## Ni5AgIn9 (P31m), -1% biaxial strain in the (0001) plane
SOGGA results
electronic DOS in a window of about ±0.4 eV centered on the Fermi energy: 0.299 states/eV per atom

## Ti₅Cu₆Al (Immm)
DFT-PBEsol results
electronic DOS in a window of about ±0.4 eV centered on the Fermi energy: 0.932 states/eV per atom
spin polarisation near the Fermi level: 7.52 %
G_Hill: 45.96 GPa
Young's modulus (Voigt–Reuss–Hill average): 124.5 GPa
highest spin magnetic moment among all atomic sites: 0.745 μ_B
Poisson's ratio (Hill): 0.355

## Cu₅Al₆ (Immm), on the lattice of Pt5Al6
DFT-r2SCAN results
electronic DOS in a window of about ±0.4 eV centered on the Fermi energy: 0.284 states/eV per atom

## TaV₃Cu₂ (P1)
DFT-PBEsol results
electronic DOS in a window of about ±0.4 eV centered on the Fermi energy: 0.880 states/eV per atom
configurational energy (Amm2 ordering taken as zero): 19.81 meV atom⁻¹

## Mg₄La₄BiAs₃O₂ (Amm2), on the lattice of Mg4La4BiSb3O2
DFT (LDA) results
electronic DOS in a window of about ±0.4 eV centered on the Fermi energy: 0.466 states/eV per atom

## NTe (P-6m2)
rev-vdW-DF2 results
electronic DOS in a window of about ±0.4 eV centered on the Fermi energy: 0.506 states/eV per atom
relative energy vs. the Cmcm polymorph: 492.6 meV atom⁻¹

## AgGa₆Sn (Amm2)
DFT-PBEsol results
electronic DOS in a window of about ±0.4 eV centered on the Fermi energy: 0.374 states/eV per atom

## Mo₂IrNiSi₂ (F-43m), at 4 GPa
vdW-DF results
electronic DOS in a window of about ±0.4 eV centered on the Fermi energy: 0.949 states/eV per atom

## LaPt2Ge2 (I4/mmm)
AM05 results
electronic DOS in a window of about ±0.4 eV centered on the Fermi energy: 0.640 states/eV per atom

## Ca₃Ag₂Sn₂As₄ (P-3m1)
r2SCAN+rVV10 results
electronic DOS in a window of about ±0.4 eV centered on the Fermi energy: 0.133 states/eV per atom

## FeAg3F7 (Cmmm), +1.8% shear strain between [100] and [001]
DFT-r2SCAN results
electronic DOS in a window of about ±0.4 eV centered on the Fermi energy: 0.359 states/eV per atom
spin polarisation near the Fermi level: 55.67 %
highest spin magnetic moment among all atomic sites: 4.246 μ_B
strain energy per atom: 0.190 meV atom⁻¹
shear stress: 0.229 GPa

## HfSi6CGe6 (Cm)
DFT-PBEsol results
electronic DOS in a window of about ±0.4 eV centered on the Fermi energy: 0.280 states/eV per atom

## Ba3La6CoNi2 (P-31m)
vdW-DF-cx results
electronic DOS in a window of about ±0.4 eV centered on the Fermi energy: 1.175 states/eV per atom

## CoSb₃Se₃S₅ (Cm)
rev-vdW-DF2 results
electronic DOS in a window of about ±0.4 eV centered on the Fermi energy: 0.447 states/eV per atom

## chromium ditelluride (CrTe₂) (C2/m), spins up-up-down
DFT (LDA) results
electronic DOS in a window of about ±0.4 eV centered on the Fermi energy: 0.661 states/eV per atom
spin polarisation near the Fermi level: 17.74 %
highest spin magnetic moment among all atomic sites: 2.425 μ_B

## LaY₅Bi₆ (C2/m)
AM05 results
electronic DOS in a window of about ±0.4 eV centered on the Fermi energy: 0.180 states/eV per atom